Calculated properties

monoclinic CsTlGeO$_4$ (space group P2$_1$/m, #11) was studied in r2SCAN meta-GGA, where its volume per atom equals 18.3 A^3/atom.
Within HSE06 hybrid DFT, monoclinic Ca$_7$TaSi$_2$N$_9$ (space group P2$_1$/m, #11) is found to have a calculated smallest direct gap of 3.30 eV, a calculated band gap in the presence of spin-orbit coupling of 3.30 eV and a calculated E$_g$^dir (with SOC) of 3.30 eV.
rhombohedral Sr$_3$Pt$_8$Au (space group R3m, #160) was studied in r2SCAN meta-GGA, where its Sr 4d projected DOS at the Fermi level (states/eV per Sr atom) equals 0.32, its Pt 5d projected DOS at the Fermi level (states/eV per Pt atom) equals 0.62 and its Au 5d projected DOS at the Fermi level (states/eV per Au atom) equals 0.066.
trigonal AgSb$_4$Te$_7$ (space group P$\bar{3}$m1, #164) was studied in r2SCAN+rVV10, where its calculated band gap in the presence of spin-orbit coupling equals 0.00 eV.
orthorhombic K$_2$LiGaAs$_2$ (space group Cmce, #64) was studied in r2SCAN + spin-orbit coupling, where its SOC-induced valence-band spin splitting equals 0.00 meV, its spin-splitting coefficient α$_{VB}$ equals 0.00 eV Å, its conduction-band spin splitting Δ$_c$ equals 0.00 meV and its conduction-band spin-splitting coefficient α equals 0.00 eV Å.
triclinic C$_{14}$H$_{14}$ClN$_3$O (space group P$\bar{1}$, #2) was studied in r2SCAN+rVV10, where its heat of formation equals -0.13 eV atom⁻¹.
Within r2SCAN + spin-orbit coupling, triclinic SrBi$_6$O$_4$(PO$_4$)$_4$ (space group P$\bar{1}$, #2) is found to have a r2SCAN E$_g$ w/ SOC of 3.60 eV.
monoclinic C$_4$H$_{10}$CdCl$_4$F$_6$N$_2$ (space group C2/c, #15) was studied in r2SCAN+rVV10, where its in-plane conduction-band effective mass equals 0.58 mₑ, its electron DOS mass m$_{de}$ equals 1.3 mₑ, its effective density of states for electrons at T = 300 K equals 3.8e+19 cm^-3, its energy separation to the next conduction band equals 1.93 eV, its hole effective mass m$_p$* equals 3.2 mₑ and its m$_h$* (∥ layers) equals 2.1 mₑ.